Computed values

isolated system of one neutral scandium atom and one neutral indium atom, collision: head-on, energy: CM frame, electronic state: lowest found; scalar-relativistic CCSD(T) (remark: not checked against measurements); internuclear separation at closest approach for E = 3000 eV: 0.4133 angstrom
isolated system of one neutral lithium atom and one neutral cesium atom, collision: head-on, energy: CM frame, electronic state: lowest found; scalar-relativistic PBE0 (remark: not checked against measurements); internuclear separation at closest approach for E = 1000 eV: 0.3445 angstrom; internuclear separation at closest approach for E = 3000 eV: 0.2094 angstrom
isolated system of one neutral aluminum atom and one neutral titanium atom, collision: head-on, energy: CM frame, electronic state: lowest found; scalar-relativistic CCSD(T) (remark: not checked against measurements); internuclear separation at closest approach for E = 3000 eV: 0.2738 angstrom
isolated system of one neutral neon atom and one neutral barium atom, collision: head-on, energy: CM frame, electronic state: lowest found; scalar-relativistic Hartree-Fock (remark: not checked against measurements); internuclear separation at closest approach for E = 1000 eV: 0.512 angstrom
isolated system of one neutral krypton atom and one neutral silver atom, collision: head-on, energy: CM frame, electronic state: lowest found; scalar-relativistic Hartree-Fock (remark: not checked against measurements); internuclear separation at closest approach for E = 1 eV: 2.463 angstrom; internuclear separation at closest approach for E = 3 eV: 2.091 angstrom; internuclear separation at closest approach for E = 10 eV: 1.745 angstrom; internuclear separation at closest approach for E = 30 eV: 1.453 angstrom; internuclear separation at closest approach for E = 100 eV: 1.154 angstrom; internuclear separation at closest approach for E = 300 eV: 0.913 angstrom
isolated system of one neutral vanadium atom and one neutral xenon atom, collision: head-on, energy: CM frame, electronic state: lowest found; scalar-relativistic LDA (remark: not checked against measurements); internuclear separation at closest approach for E = 1 eV: 2.176 angstrom; internuclear separation at closest approach for E = 3 eV: 1.988 angstrom; internuclear separation at closest approach for E = 10 eV: 1.725 angstrom; internuclear separation at closest approach for E = 30 eV: 1.450 angstrom; internuclear separation at closest approach for E = 100 eV: 1.139 angstrom; internuclear separation at closest approach for E = 300 eV: 0.871 angstrom
isolated system of one neutral magnesium atom and one neutral titanium atom, collision: head-on, energy: CM frame, electronic state: lowest found; scalar-relativistic Hartree-Fock (remark: not checked against measurements); internuclear separation at closest approach for E = 3 eV: 2.079 angstrom; internuclear separation at closest approach for E = 10 eV: 1.560 angstrom; internuclear separation at closest approach for E = 30 eV: 1.218 angstrom; internuclear separation at closest approach for E = 100 eV: 0.914 angstrom; internuclear separation at closest approach for E = 300 eV: 0.631 angstrom; internuclear separation at closest approach for E = 1000 eV: 0.4202 angstrom
isolated system of one neutral silicon atom and one neutral cadmium atom, collision: head-on, energy: CM frame, electronic state: lowest found; scalar-relativistic MP2 (remark: not checked against measurements); internuclear separation at closest approach for E = 1 eV: 1.961 angstrom; internuclear separation at closest approach for E = 3 eV: 1.803 angstrom; internuclear separation at closest approach for E = 10 eV: 1.555 angstrom; internuclear separation at closest approach for E = 30 eV: 1.290 angstrom; internuclear separation at closest approach for E = 100 eV: 1.014 angstrom; internuclear separation at closest approach for E = 300 eV: 0.786 angstrom